pristine Ir(111), W atom (bonded to 4 N, and to Ir of the surface) of intact adsorbed W(NtBu)2(NMe2)2, coverage = 0.63/nm2 / PBEsol ΔSCF on r2SCAN+rVV10 geometries (remark: not checked against measurements; less sure for a transition metal in a compound) / core-level W 4f7/2 binding-energy shift (relative to W bonded to 4 N in gaseous W(NtBu)2(NMe2)2, after adding the adsorbate-free surface's work function): 0.13 eV
pristine Ru(0001), W atom (in Cl4W; bonded to 4 Cl, and to 3 Ru of the surface) of reacted WCl6 (split into Cl4W (on Ru) and 2 × Cl (on Ru)), coverage = 0.99/nm2 / r2SCAN ΔSCF on r2SCAN+rVV10 geometries (remark: not checked against measurements; other products may be lower; less sure for a transition metal in a compound) / W 4f7/2 BE shift from W with 6 bonded Cl neighbors in WCl6 vapor (WF of the adsorbate-free surface added): -5.96 eV / W 4f7/2 binding-energy shift excluding final-state relaxation, with the pre-adsorption surface work function added (reference: W bonded to 6 Cl in gas-phase WCl6): -2.76 eV / final-state (FS) term of the W 4f7/2 CLS (ref. W bound to 6 Cl in WCl6 gas, adsorbate-free surface WF added): -3.20 eV
hydroxyl-covered monoclinic HfO2(-111) with OH densities of 2.3 nm⁻² (terminal) and 2.3 nm⁻² (bridging), W atom (in C12H30N4W; bonded to 4 N, and to 2 O of the surface) of reacted W(NtBu)2(NMe2)2 (turned into C12H31N4OW (with OH from the slab, on Hf and O)), coverage = 0.57/nm2 / r2SCAN ΔSCF on r2SCAN+rVV10 geometries (remark: not checked against measurements; other products may be lower; less sure for a transition metal in a compound) / core-level W 4f7/2 binding-energy shift (relative to W bonded to 4 N in gaseous W(NtBu)2(NMe2)2): 0.39 eV / initial-state part of the W 4f7/2 shift (relative to W bonded to 4 N in gaseous W(NtBu)2(NMe2)2): 1.49 eV / final-state (screening) part of the W 4f7/2 shift (relative to W bonded to 4 N in gaseous W(NtBu)2(NMe2)2): -1.10 eV